r2SCAN+U+rVV10 run on AgCo₂F₁₂ (space group P1̄, No. 2) finished: K/μ = 1.55, v_l = 3.62 km/s, transverse sound velocity = 2.13 km/s, average speed of sound = 2.36 km/s, Debye temperature T_D = 306 K, minimum lattice contribution to the thermal conductivity = 0.83 W/mK
r2SCAN+rVV10 run on trirubidium arsenide (space group P6₃/mmc, No. 194) finished: electron density-of-states effective mass = 0.14 m_0, effective density of states in the conduction band at 300 K = 1.3e+18 cm^-3, spacing of the two lowest CBs = 2.23 eV, effective hole mass = 2.5 m_0, m_h* (DOS) = 5.1 m_0, N_v at 300 K = 2.9e+20 cm^-3
r2SCAN+rVV10 run on Mg2PoS (space group I-42d) finished: electron density-of-states effective mass = 0.18 m_0, effective density of states in the conduction band at 300 K = 1.8e+18 cm^-3, spacing of the two lowest CBs = 0.55 eV, effective hole mass = 3.6 m_0, m_h* (DOS) = 11 m_0, N_v at 300 K = 8.9e+20 cm^-3
GW (G₀W₀@r2SCAN) run on ZnV₂O₄ (space group I4₁/a, No. 88) finished: theoretical direct gap E_g^dir = 1.30 eV, theoretical band gap with SOC = 1.25 eV, quasiparticle renormalization factor Z at the VBM = 0.62, Z_CBM = 0.62
r²SCAN run on YOsB₂ (space group Pnma, No. 62) finished: intensity reflection coefficient at 450 nm = 44 %, intensity reflection coefficient at 550 nm = 48 %, intensity reflection coefficient at 633 nm = 49 %, intensity reflection coefficient at 650 nm = 49 %
r²SCAN run on BaYAuSi₃ (space group Fmmm, No. 69) finished: average QTAIM charge of Ba = 1.22 e, average QTAIM charge of Y = 1.69 e, average QTAIM charge of Au = -1.28 e, average QTAIM charge of Si = -0.54 e
r2SCAN+rVV10 run on BaLa2Sb2 (space group P4/mbm) finished: formation energy from the elements = -1.18 eV/atom
r2SCAN + spin-orbit coupling run on Cs₂Hf(BO₃)₂ (space group R3̄m, No. 166) finished: spin splitting of the valence band = 0.00 meV, valence-band linear Rashba/Dresselhaus spin-splitting coefficient = 0.00 eV Å, energy separation of the spin-split conduction bands = 0.00 meV, spin-splitting parameter α of the conduction band = 0.00 eV Å
r²SCAN run on Ce(AsO4)F (space group Pnma) finished: modulus of elasticity in shear = 39.9 GPa, Young's modulus = 106 GPa, Poisson's ratio ν = 0.32, ρ_calc = 4.80 g/cm3, incompressibility K = 98.4 GPa, A^U = 1.5
r²SCAN run on LiYb2OsO6 (space group P21/c), 189Os Mössbauer spectrum finished: osmium isomer shift δ_IS (rel. to Ir-189 source) = -0.46 mm/s
r2SCAN+U run on Rb2Mg3NpF12 (space group R-3m) finished: energy above the convex hull = 58 meV per atom, ρ_calc = 4.46 g/cm3
r²SCAN run on CaPdGa3 (space group Cmcm) finished: Im ε_inter at ħω = 3 eV = 11, Im ε_inter at ħω = 5 eV = 6.3